DFT results

compound & space group & system & measured & theory & remark & result \\
\hline
TaWMo & I4mm & Nb substituting for Ta, 1 in 9 & - & PBE & doubtful: it includes the strain energy of another functional's geometry & substitution energy 0.21 eV \\
tetragonal Ti-W-Rh compound TiWRh$_2$ & #123 & (110) facet, 3.9 Å thick & - & PET-OMAD-S (machine-learned potential) & - & surface energy 2.38 J/m² \\
pyrite-type SiP2 & Pa-3 & neutral Si vacancy, 24-atom cell, P-rich & - & PBEsol & - & formation energy 2.52 eV \\
aluminum (Al) & - & (111) facet, 9.3 Å thick & Al (Fm-3m): mean surface energy 1.08 J/m² (polycrystal) & PBE & - & surface energy 0.85 J/m² \\
trigonal ordered Zr$_{0.5}$Ti$_{0.5}$SSe & #156 & neutral native selenium interstitial, in-plane strain: -3% biaxial, plane: (0001), cell size: 24 atoms, μ$_i$ = μ$_i$(pure element) & - & SevenNet-l3i5+D3(BJ) (machine-learned potential) & - & formation energy 0.88 eV \\
Bi2O2Se & I4/mmm & (101) surface, 3.7 Å film & - & PBEsol & - & theoretical smallest direct gap 1.963 eV \\
orthorhombic ruthenium cobalt nickel silicide (RuCo$_2$NiSi$_8$) & #65 & - & - & optB88-vdW & doubtful: it includes the strain energy of another functional's geometry & formation energy -0.27 eV per atom \\
monoclinic La$_4$O$_4$TeSe & #10 & - & - & SevenNet-0 (machine-learned potential) & - & volume 22.0 Å³ per atom \\